1. In₈Au (I4/mmm), (100)-oriented surface, 19.6 Å thick: PBEsol work function 3.92 eV
2. InAg₄ (R3̄m), (0001)-oriented surface, 11.7 Å thick: r2SCAN+SOC work function 4.39 eV
3. Y3MnAl3Si2 (P-62m), (10-10) surface, 17.7 Å film: PBEsol (remark: not the ground state) work function 3.13 eV
4. Ni2Si, (100) film, about 8 Å thick, with Co for the outermost Ni: HISS (remark: doubtful) work function 4.74 eV
5. PtScMg (P6̄2m), (101̄0)-oriented surface, 18.4 Å thick: PBEsol work function 3.51 eV
6. MnPd3Al4 (P4/mmm), (110) surface, 8.4 Å film: r2SCAN work function 4.75 eV
7. WSTe, As_S in a sheet, substituted fraction x = 1/12: optPBE-vdW (remark: doubtful) work function 5.22 eV
8. Sc3PdGa2, (101) film, about 9 Å thick ({310} on the underlying cubic axes), with In for the outermost Ga: HSE06 work function 3.45 eV
9. Al₂NiSr (R3m), (112̄0)-oriented surface, 6.3 Å thick: HSE06 work function 3.32 eV
10. LaTa2Fe3 (P4/mmm), (110) surface, 10.7 Å film: r2SCAN work function 3.47 eV
11. Pd₆La₂B (R3̄m), (0001)-oriented surface, 20.5 Å thick: HSE06 work function 3.80 eV
12. WCo5Pt6 (Cmmm), (010) surface, 17.0 Å film: r2SCAN+rVV10 work function 4.92 eV
13. TaPt5 (C2/m), (100) surface, 12.6 Å film: mBEEF work function 5.31 eV
14. VHf₂CN₂ (P3m1), (112̄0)-oriented surface, 4.7 Å thick: HSE06 work function 3.12 eV
15. AlPtRuTi (P4mm), (110)-oriented surface, 4.4 Å thick: HSE06 work function 4.67 eV
16. Rh₃La₂Ge (P6₃/mmc), (101̄0)-oriented surface, 4.9 Å thick: rev-vdW-DF2 work function 3.08 eV